First-principles data

crystal & case & functional & remark & result \\
\hline
amorphous HfO2 with 6.7 OH per nm² & band of the O-H stretch of hydrogen-bonded OH bonded to two Hf (the lower in wavenumber of 2 such; one mode per cell) at the reacting site after the step O-H* + MoO2Cl2 → O-MoO2Cl* + HCl, 1.2 nm² cell & r²SCAN+rVV10 & one small patch, and a learned potential made the glass; the product may have lower forms & d$_{avg}$ of the bonds involved in the stretching mode 0.972 Å; Cartesian harmonic force constant k coupling the two atoms along their bond 44.0 eV/Å²; d(H···Cl) 2.26 Å \\
Mo(110)-(2×1)-O surface, 0.5 ML O in threefold hollows & band of the N-N stretch of NH2 bonded to Mo and N (mixed with the wag of NH2 bonded to Mo and N; one mode per cell) at the reacting site after the step N2H4 → NHNH2* + H* (N2H4 dissociates at a bond to H), slab model with a cell area of 1.1 nm² & r²SCAN+rVV10 & the product may have lower forms & d$_{avg}$ of the bonds involved in the stretching mode 1.425 Å; Cartesian harmonic force constant k coupling the two atoms along their bond 20.7 eV/Å²; participation of the named motion in the band 61 % \\
β-Si$_{3}$N$_{4}$(0001) with 6.0 NH$_{2}$/nm² and 6.0 NH/nm² & band of the antisymmetric Si-N stretch of NH bonded to two Si (one mode per cell) at the reacting site before the step N-H* + Si(nPr)Cl3 → N-Si(nPr)Cl2* + HCl, slab model with a cell area of 1.5 nm² & r²SCAN+rVV10 & - & d$_{avg}$ of the bonds involved in the stretching mode 1.709 Å; Cartesian harmonic force constant k coupling the two atoms along their bond 20.4 eV/Å² \\
pristine Cu(111) & band of the symmetric Ru-O stretch of O bonded to three Cu and Ru (mixed with the antisymmetric Cu-O stretch of O bonded to three Cu and Ru; one mode per cell) at the reacting site after the step RuO4 → RuO3* + O*, slab model with a cell area of 0.9 nm² & r²SCAN+rVV10 & the product may have lower forms & d$_{avg}$ of the bonds involved in the stretching mode 1.892 Å; Cartesian harmonic force constant k coupling the two atoms along their bond 13.1 eV/Å²; participation of the named motion in the band 57 % \\
AlN(10$\bar{1}$0) with 1 ML NH$_{2}$ atop surface Al and 1 ML H atop surface N (one per site) & band of the Al-N stretch of NH2 bonded to Al and Mo (mixed with the wag of NH2 bonded to Al; 2 modes per cell) at the reacting site after the step N-H* + MoO2Cl2 → N-MoO2Cl* + HCl, slab model with a cell area of 0.9 nm² & rev-vdW-DF2 & the product may have lower forms & d$_{avg}$ of the bonds involved in the stretching mode 1.915 Å \\
alpha-cristobalite SiO$_{2}$ (101) surface carrying 4.9 × 10¹⁴ single silanols/cm² & band of the O-H stretch of hydrogen-bonded OH bonded to Si (the higher in wavenumber of 2 such; one mode per cell) at the reacting site after the step O-MoCl4* + H2O → O-MoCl3(OH)* + HCl (earlier: MoCl5 binds at O-H and loses Cl as HCl), slab model with a cell area of 1.6 nm² & r²SCAN+rVV10 & the product may have lower forms & d$_{avg}$ of the bonds involved in the stretching mode 0.969 Å; Cartesian harmonic force constant k coupling the two atoms along their bond 45.7 eV/Å²; d(H···O) 1.99 Å \\
Ir(111), with a quarter layer of O in fcc hollows (2×2) & band of the C-H stretch of CH2 bonded to two C (the 2nd highest in wavenumber of 3 such; one mode per cell) at the reacting site after the step Ru(EtCp)2 → C14H17Ru* + H* (Ru(EtCp)2 dissociates at a C-H bond of an ethyl's CH3), slab model with a cell area of 1.0 nm² & r²SCAN+rVV10 & the product may have lower forms & d$_{avg}$ of the bonds involved in the stretching mode 1.107 Å; Cartesian harmonic force constant k coupling the two atoms along their bond 24.4 eV/Å² \\
bare Ge(100), with buckled dimers (p(2×2)) & band of the C-H stretch of CH3 bonded to N (the higher in wavenumber of 2 such; one mode per cell) at the reacting site after the step Hf(NEtMe)4 → Hf(NEtMe)3* + NEtMe*, 1.3 nm² cell & rev-vdW-DF2 & the product may have lower forms & d$_{avg}$ of the bonds involved in the stretching mode 1.111 Å \\
a-InGaZnO$_{4}$ surface at a coverage of 6.9 OH/nm² & band of the antisymmetric Mo-O stretch of O bonded to Mo (one mode per cell) at the reacting site before the step O-H* + O-MoO2Cl* → (O)2MoO2* + HCl (earlier: MoO2Cl2 binds at O-H and loses Cl as HCl), slab model with a cell area of 1.2 nm² & PBEsol & one small patch, and a learned potential made the glass & d$_{avg}$ of the bonds involved in the stretching mode 1.715 Å \\
hydroxylated α-Al$_{2}$O$_{3}$(1$\bar{1}$02) with terminal and bridging OH densities of 4.1 and 4.1 nm⁻² & band of the O-H stretch of OH bonded to Al and Hf (the lower in wavenumber of 2 such; one mode per cell) at the reacting site after the step O-H* + HfCl4 → O-HfCl3* + HCl, slab model with a cell area of 1.2 nm² & PBEsol & the product may have lower forms & d$_{avg}$ of the bonds involved in the stretching mode 0.982 Å \\
Ru(0001) with 0.25 ML of O in hcp hollows, (2×2) & band of the C-C stretch of CH bonded to two C and Ru (mixed with the bend of CH bonded to two C and two Ru; bend of CH bonded to two C and Ru; the 2nd highest in wavenumber of 3 such; one mode per cell) at the reacting site after the step RuCp2 → C10H9Ru* + H* (RuCp2 dissociates at a C-H bond of a ring), slab model with a cell area of 1.0 nm² & PBEsol & the product may have lower forms & d$_{avg}$ of the bonds involved in the stretching mode 1.436 Å \\
H/Si$_{0.5}$Ge$_{0.5}$(001)-(2×1) (covered except at the reacting site) & band of the antisymmetric Ge-H stretch of GeH3 bonded to Si (4 modes per cell) at the reacting site after the step Ge2H6(g) → GeH3* + GeH3* (at the two atoms of one dimer (bare Si and bare Si)), slab model with a cell area of 2.5 nm² & rev-vdW-DF2 & the product may have lower forms & d$_{avg}$ of the bonds involved in the stretching mode 1.542 Å \\